Hf3SnN2 in P63/mmc | r2SCAN | mean Bader effective charge Q$_B$ of Hf 1.62 e | mean Bader effective charge Q$_B$ of Sn -0.91 e | mean Bader effective charge Q$_B$ of N -1.98 e
Fr3FeH6 in Fm-3m | r2SCAN | volume magnetization μ$_{0M}$ 0.060 T
Au$_4$ScSi$_2$ in Cmmm | r2SCAN | σ$_{abs}$/V for a small spherical nanoparticle in water at λ = 400–700 nm 16 μm²/μm³ | σ$_{abs}$/V for a small spherical nanoparticle in water at λ = 700–1350 nm 5.6 μm²/μm³
AgCa$_2$Sn in P4/mmm | r2SCAN | electric field gradient (EFG) V$_{zz}$ at tin nuclei 16.0 ×10²¹ V/m² | Sn-site field-gradient asymmetry parameter 0.00
MgPd$_4$Sn$_3$ in I4/mmm | r2SCAN | σ$_{abs}$/V for a small spherical nanoparticle in water at λ = 400–700 nm 24 μm²/μm³ | σ$_{abs}$/V for a small spherical nanoparticle in water at λ = 700–1350 nm 3.6 μm²/μm³
CCo$_2$GeTh in Cmcm | r2SCAN | D(E$_F$) with spin-orbit interaction 0.53 per eV per atom
Cl$_6$Cu$_2$KTl in R$\bar{3}$ | r2SCAN+rVV10 | calculated electronic band gap 0.32 eV
LiPdAlF6 in P-31c | r2SCAN | mean Bader effective charge Q$_B$ of Li 0.92 e | mean Bader effective charge Q$_B$ of Pd 1.40 e | mean Bader effective charge Q$_B$ of Al 2.64 e | mean Bader effective charge Q$_B$ of F -0.83 e
O$_8$P$_2$RaTi in C2/m | r2SCAN | E$_{hull}$ 0.0 meV/atom | E$_{coh}$ per atom 5.93 eV atom⁻¹ | volumetric mass density 4.46 g cm⁻³ | E$_{form}$ (SOC) -2.954 eV atom⁻¹
AlFO in Pmmn | r2SCAN+rVV10 | ⟨V$_{Bader}$⟩(Al) 3.1 Å^3 | ⟨V$_{Bader}$⟩(O) 12.4 Å^3 | ⟨V$_{Bader}$⟩(F) 13.6 Å^3
IK$_4$P$_{21}$ in Cmcm | r2SCAN + SOC | r²SCAN bandgap including SOC 1.30 eV
CaIrO$_6$Sr$_3$ in R$\bar{3}$c | r2SCAN | shear modulus 58.4 GPa | Young's modulus 150 GPa | Poisson's ratio ν 0.28 | volumetric mass density 6.25 g cm⁻³ | bulk modulus −V(∂P/∂V) 113 GPa | universal anisotropic index 0.28
GeNb$_2$V$_3$ in R$\bar{3}$m | r2SCAN | σ$_{abs}$/V for a small spherical nanoparticle in water at λ = 400–700 nm 12 μm²/μm³ | σ$_{abs}$/V for a small spherical nanoparticle in water at λ = 700–1350 nm 4.1 μm²/μm³
C16H12O10 in P-1 | r2SCAN+rVV10 | ⟨V$_{Bader}$⟩(C) 8.6 Å^3 | ⟨V$_{Bader}$⟩(H) 3.8 Å^3 | ⟨V$_{Bader}$⟩(O) 16.9 Å^3
Cu$_2$NiTe$_4$Zn in I$\bar{4}$2m | r2SCAN+rVV10 | ⟨V$_{Bader}$⟩(Cu) 16.3 Å^3 | ⟨V$_{Bader}$⟩(Zn) 16.8 Å^3 | ⟨V$_{Bader}$⟩(Ni) 15.6 Å^3 | ⟨V$_{Bader}$⟩(Te) 33.8 Å^3
Ge$_2$MoPt$_2$Si in Pmc2$_1$ | r2SCAN | plasma frequency ω$_p$ 3.48 eV | rms Fermi velocity ⟨v_F²⟩^(1/2) 5.91 ×10⁵ m/s | resistivity–mean free path product (ρλ) 25.2 ×10⁻¹⁶ Ω m² | minimum plasma frequency 2.57 eV | ω$_p$,max 3.97 eV | ρλ product along the best axis 20.6 ×10⁻¹⁶ Ω m²